Computed values

formula & symmetry & case & experimental value & theory & remark & result \\
\hline
Al$_2$Pt$_2$CoTi & Pm & - & - & r2SCAN & - & a 3.854 Å; lattice parameter b 3.923 Å; unit cell dimension c 5.870 Å; density 10.91 g/cm3; mean nearest-neighbour distance 2.574 Å; mean nearest-neighbour (NN) distance of cobalt for a coordination number of 12 2.675 Å \\
monoclinic arsenic selenide & P2$_1$/c & Co dopant on an As site (site 1 of 2), substituted fraction x = 1/16 & undoped As2Se3 (P21/c): band gap = 2.1 eV (crystalline) & HSE06+D3(BJ) & - & calculated max. energy gap near E$_F$ 1.574 eV; calculated gap between the highest occupied and lowest unoccupied levels 1.574 eV \\
Bi$_3$Pt$_2$Mg$_8$ & Cmmm & - & - & HSE06 & - & near-Fermi-level density of states (DOS, window half-width ≈ 0.4 eV) 0.285 states/eV per atom \\
MgZn5SSe5 & Cm & Sb substituting for Zn (site 1 of 5), 1 in 15 & - & r2SCAN & - & a 17.57 Å; lattice parameter b 4.016 Å; unit cell dimension c 8.153 Å; ⟨d⟩ from the doped site to its 4 NNs 2.866 Å; volume change per atom 2.495 % \\
BiCs$_2$F$_6$ & P$\bar{3}$m1 & - & - & HISS & doubtful: the average over energy may be far from the value at the Fermi level itself, and can even change the other way & near-Fermi-level density of states (DOS, window half-width ≈ 0.2 eV) 0.565 states/eV per atom \\
AlWO$_4$ & C2/m & (110) surface, 9.7 Å thin film & - & HSE06 & - & calculated band gap 2.2 eV \\
Ga$_3$NPAs & Cm & S dopant on an As site (site 1 of 2), substituted fraction x = 1/6 & - & MACE-MPA-0 (machine-learned potential) & - & ΔE$_{sub}$ -0.7 eV \\
vanadium(III) oxyfluoride & P4$_1$2$_1$2 & (001) surface, 6.1 Å thin film & - & PBEsol & - & ionization energy 3.7 eV \\
Pb$_7$S$_5$Se$_2$ & C2/m & Au dopant on a Pb site (site 4 of 4), substituted fraction x = 1/21 & - & PET-MAD-S 1.6 (machine-learned potential) & - & ΔE$_{sub}$ 1.7 eV \\
SnPdLa & P$\bar{6}$2m & (10$\bar{1}$0) surface, 19.7 Å thin film & - & WC & doubtful: it includes the strain energy of another functional's geometry & surface formation energy 1.2 J/m^2 \\
PdRuSi$_4$ & R$\bar{3}$m & neutral Ru-on-Pd antisite, 24-atom supercell, referenced to the pure elements & - & r2SCAN & - & ΔE$_f$ 0.0 eV \\
GaAlZn$_4$Ag$_2$O$_8$ & Amm2 & - & - & LAK & doubtful: it includes the strain energy of another functional's geometry & formation energy per atom -1.8 eV/atom \\
Heusler InCu$_2$Gd & - & (110) surface, 7.0 Å thin film & - & PBEsol+SOC & - & total magnetic moment per atom 1.8 μ_B/atom \\
AlScGe & Cmcm & (100) surface, 5.9 Å thin film & - & r2SCAN & - & workfunction 3.9 eV \\
SnCu$_2$Pd$_2$ & C2/m & (010) surface, 8.0 Å thin film & - & r2SCAN+SOC & - & near-Fermi-level density of states (DOS, window half-width ≈ 0.2 eV) 0.434 states/eV per atom \\
CrHf$_4$N$_5$ & R$\bar{3}$m & neutral vacancy on the N sublattice (site 1 of 3), 40-atom supercell, referenced to the pure elements & - & PBEsol & - & ΔE$_f$ 3.2 eV \\
Ru$_2$SnPbO$_6$ & R3 & - & - & PBEsol & doubtful: it relaxed to a cell whose proportions differ from the given one's by over 8% & near-Fermi-level density of states (DOS, window half-width ≈ 0.4 eV) 0.685 states/eV per atom; spin polarization ratio near the Fermi energy -4.60 %; largest single-site spin moment (m$_{max}$) 0.118 Bohr magnetons \\
copper carbodiimide & Cmcm & - & - & rev-vdW-DF2 & - & formation energy per atom 0.3 eV/atom \\
InZr$_4$GeN$_2$ & P$\bar{6}$m2 & (11$\bar{2}$0) surface, 8.1 Å thin film & - & r2SCAN+SOC & - & workfunction 3.3 eV \\
Cd4SnSe5 & C2/m & neutral Cd vacancy (site 1 of 2), 30-atom cell, from the pure elements & - & r2SCAN+D3(BJ)-ATM & doubtful: it includes the strain energy of another functional's geometry & ΔE$_f$ 1.4 eV \\
InLa$_2$Ge & Amm2 & (010) surface, 6.9 Å thin film & - & HSE06 & - & calculated band gap 0.0 eV \\
FeMn$_3$B$_4$ & Pm & - & - & LDA & - & near-Fermi-level density of states (DOS, window half-width ≈ 0.4 eV) 0.635 states/eV per atom; spin polarization ratio near the Fermi energy -3.97 %; largest single-site spin moment (m$_{max}$) 1.760 Bohr magnetons \\
Mo2P & I4/mcm & - & - & AM05 & - & near-Fermi-level density of states (DOS, window half-width ≈ 0.4 eV) 0.726 states/eV per atom \\
Cs$_3$BP$_2$ & C2/c & Sn dopant on a P site, substituted fraction x = 1/8 & - & PBEsol & - & calculated max. energy gap near E$_F$ 1.105 eV; calculated gap between the highest occupied and lowest unoccupied levels 0.069 eV \\
CuRhIrSi & F$\bar{4}$3m & neutral vacancy on the Cu sublattice, 32-atom simulation cell & - & HSE06 & doubtful: the average over energy may be far from the value at the Fermi level itself, and can even change the other way & near-Fermi-level density of states (DOS, window half-width ≈ 0.4 eV) 0.268 states/eV per atom \\
Sc4Sb2AsTe & P2/m & Bi substituting for As, 1 in 4 & - & rev-vdW-DF2 & doubtful: it includes the strain energy of another functional's geometry & ΔE$_{sub}$ 1.4 eV \\
In$_3$PAs$_2$ & Imm2 & (100) surface, 6.4 Å thin film & - & r2SCAN & - & ionization energy 5.2 eV \\
CuSrS$_2$ & Cmcm & (001) surface, 6.8 Å thin film & - & HSE06 & - & calculated band gap 0.0 eV \\
tetragonal PTO & P4mm & Mn dopant on a Ti site, substituted fraction x = 1/8 & - & DD-RSH-CAM & - & calculated max. energy gap near E$_F$ 2.381 eV; calculated gap between the highest occupied and lowest unoccupied levels 2.381 eV; total spin magnetic moment of the cell 3 Bohr magnetons; largest single-site spin moment (m$_{max}$) 2.981 Bohr magnetons \\
AlBaGe & P6$_3$/mmc & Rb dopant on a Ba site (site 1 of 2), substituted fraction x = 1/16 & - & r2SCAN & - & ΔE$_{sub}$ 1.4 eV \\
CuPt$_5$Co$_4$ & P4/mmm & (101) surface, 10.6 Å thin film & - & r2SCAN & - & calculated band gap 0.0 eV \\
InRu$_3$Sc$_2$ & Cmmm & - & - & PBEsol & - & near-Fermi-level density of states (DOS, window half-width ≈ 0.2 eV) 0.943 states/eV per atom; Voigt–Reuss–Hill shear modulus 68.97 GPa; VRH Young's modulus 181.9 GPa; polycrystalline Poisson's ratio ν (Hill average) 0.319; polycrystalline P-wave velocity 5.424 km/s; transverse acoustic velocity v$_T$ in polycrystalline form 2.798 km/s \\